Within r²SCAN, a Ni-for-Co substitution (next to 12 Co) in Co₃Zn [P-6m2, no. 187] (x_Ni = 8.33%) is found to have a D(E) averaged from about 0.4 eV below to about 0.4 eV above EF of 0.740 states/eV per atom, a spin polarization around the Fermi energy of -64.96 %, a net μ_spin per cell of 19.61 μB and a maximum local spin moment of 1.923 μB.
Sb₂Se₂Te [R-3m, no. 166] was studied in r²SCAN+D3(BJ), where its lattice parameter along the a axis equals 4.113 Å and its length of lattice vector c equals 29.46 Å. Measurements on it find a = 4.115 Å (tetradymite type).
Within r²SCAN+D3(BJ)-ATM, a (001) slab of Cs₃FH₂ [Immm, no. 71] (19.6 Å slab) is found to have a specific surface energy of 0.3 J m⁻².
Within r²SCAN, Al₃MoSc₂ [R-3m, no. 166] is found to have a lattice parameter along the a axis of 5.355 Å and a length of lattice vector c of 13.08 Å.
Cs4K4Te3Se [I4mm] was studied in r²SCAN, where its Voigt–Reuss–Hill shear modulus equals 5.49 GPa, its aggregate Young's modulus Y (VRH) equals 14.50 GPa, its mixing energy relative to CsKSe and CsKTe in the P4/nmm structure equals 5.863 meV atom⁻¹, its νH equals 0.322, its longitudinal sound speed in the polycrystalline material equals 2.455 km/s and its speed of sound (shear waves, polycrystal) equals 1.259 km/s.
BeSiP2 [Pmn21] was studied in SOGGA11, where its bulk elastic modulus equals 97 GPa.
A (110)-oriented film of Al₅Co₂Ir₂Ni (~8 Å slab cut parallel to {101} of the tetragonal parent structure, with Si occupying the outermost Al sites) was studied in HSE, where its E_vac − EF equals 4.6 eV.
Within r²SCAN, a (11-20) slab of Bi₂Cs₂HgRb₂ [R-3m, no. 166] (6.4 Å slab) is found to have a specific surface energy of 0.2 J m⁻².
A S-for-O substitution (next to 1 Ti) in tetragonal BaO₃Ti (x_S = 4.17%) was studied in HSE, where its lattice parameter along the a axis equals 3.950 Å, its length of lattice vector c equals 4.307 Å, its mean shortest interatomic distance from the doping site equals 2.326 Å and its atomic volume change ΔΩ/Ω0 equals 4.537 %.
Within GGA-PBEsol, a Ni-for-Al substitution in Al₂Ir₃Ta [P4/mmm, no. 123] (site fraction 1/8) is found to have a substitutional energy of 2.4 eV.
Within r²SCAN, Ni3Cu7 [C2/m] is found to have a closest atom–atom distance of 2.472 Å.
A neutral Ge vacancy in Ti5Ge3O [P63/mcm] (36-atom cell) was studied in r²SCAN (remark: doubtful: the average over energy may be far from the value at the Fermi level itself, and can even change the other way), where its D(E) averaged from about 0.4 eV below to about 0.4 eV above EF equals 0.606 states/eV per atom.
Within HSE, Ta substituting for Ga in hexagonal YGaO3 [P63cm] (1 in 6) is found to have a lattice parameter along the a axis of 6.187 Å, a length of lattice vector c of 11.46 Å, a mean distance between the dopant and its 5 nearest neighbours of 1.941 Å and an atomic volume change ΔΩ/Ω0 of 3.028 %.
Within GGA-PBEsol, a neutral In vacancy in HfAuIn [I4/mmm] (30-atom cell, from the pure elements) is found to have a defect formation enthalpy ΔHf of 1.4 eV.
An O-for-N substitution (site 7 of 8) in Ga₇InN₈ [Pm, no. 6] (site fraction 1/16) was studied in LMBJ, where its calculated largest spacing between adjacent energy levels near the Fermi level equals 1.951 eV and its calculated electronic gap between occupied and empty levels equals 0.000 eV.
Within r²SCAN, B₅N₄P [I-4, no. 82] is found to have an enthalpy of formation of -0.8 eV/atom.
Within r²SCAN, a Ta-for-Hf substitution in Ga₆HfPt [R-3m, no. 166] (x_Ta = 25%) is found to have a D(E) averaged from about 0.4 eV below to about 0.4 eV above EF of 0.291 states/eV per atom.
Within r²SCAN+rVV10, a Hf-for-Sc substitution in CaInMgSc [F-43m, no. 216] (site fraction 1/8) is found to have a D(E) averaged from about 0.4 eV below to about 0.4 eV above EF of 0.622 states/eV per atom.
A neutral V vacancy in NiV2F12 [P-1] (45-atom cell) was studied in HSE, where its calculated electronic gap between occupied and empty levels equals 1.625 eV and its maximum local spin moment equals 1.950 μB.
Within optB88-vdW, a (110) slab of PtRh₂V₃ [P4/mmm, no. 123] (3.8 Å slab) (remark: doubtful: it includes the strain energy of another functional's geometry) is found to have a specific surface energy of 2.6 J m⁻².
The (101) surface of Nb4VGa3 [I4/mcm] (6.7 Å film) was studied in BEEF-vdW (remark: doubtful: it includes the strain energy of another functional's geometry), where its specific surface energy equals 2.2 J m⁻².
Cd substituting for S (site 1 of 2) in S [P3221] (11.1% Cd) was studied in DSH, where its calculated largest spacing between adjacent energy levels near the Fermi level equals 2.231 eV and its calculated electronic gap between occupied and empty levels equals 2.231 eV. Measurements on undoped S (Fddd) find a band gap of 2.5 eV.
S substituting for Se in Be2SeTe [I-42d] (1 in 16) was studied in r²SCAN, where its lattice parameter along the a axis equals 5.404 Å, its length of lattice vector c equals 10.79 Å, its mean distance between the dopant and its 4 nearest neighbours equals 2.162 Å and its atomic volume change ΔΩ/Ω0 equals -0.515 %.
Within DFT-LDA, Hg substituting for Li (next to 6 Cl) in Li4Cl3Br [Pm-3m] (1 in 16) is found to have a net μ_spin per cell of 0.926 μB and a maximum local spin moment of 0.357 μB.
A Ti-for-Sb substitution in Na₂SbScTe₄ [P2/m, no. 10] (site fraction 1/4) was studied in HSE, where its net μ_spin per cell equals 1 μB and its maximum local spin moment equals 0.991 μB.
Within SevenNet-0 (machine-learned potential), Li₄S₆SiSn [P1, no. 1] is found to have a bulk elastic modulus of 27 GPa.
Pb₅Se₈Sn [C2/m, no. 12] was studied in rVV10 (remark: doubtful: the cell and its end members may not have kept one structure), where its mixing energy relative to Sn₃Se₄ and Pb₃Se₄ in the R-3m structure equals 11.03 meV atom⁻¹.
Within HSE, Bi substituting for Zn in stannite Cu2ZnGeS4 [I-42m] (1 in 4) is found to have a calculated largest spacing between adjacent energy levels near the Fermi level of 1.069 eV and a calculated electronic gap between occupied and empty levels of 0.000 eV. As measured, undoped Cu2ZnGeS4 (stannite, I-42m) has a band gap of 2.25 eV (300 K, direct).
Within HSE03, a (010) slab of Mn₂S₄Ti [C2/m, no. 12] (8.2 Å slab) is found to have a D(E) averaged from about 0.2 eV below to about 0.2 eV above EF of 0.177 states/eV per atom, a spin polarization around the Fermi energy of 91.77 % and a maximum local spin moment of 4.108 μB.
Within GGA-PBEsol, a (10-10) slab of As₂AuTi₆ [P-62m, no. 189] (6.1 Å slab) is found to have a specific surface energy of 2.1 J m⁻².
Within GGA-PBEsol, the (010) surface of Pb3S2Se [P21/m] (6.0 Å film) is found to have a specific surface energy of 0.2 J m⁻².
A Ti-for-Si substitution in MgO₃Si ilmenite (site fraction 1/14) was studied in DD-r²SCANH, where its calculated largest spacing between adjacent energy levels near the Fermi level equals 7.634 eV and its calculated electronic gap between occupied and empty levels equals 7.634 eV. In the lab, undoped MgO3Si (enstatite, Pbca) shows a band gap of 8.8 eV (300 K, normal-incidence specular reflectance).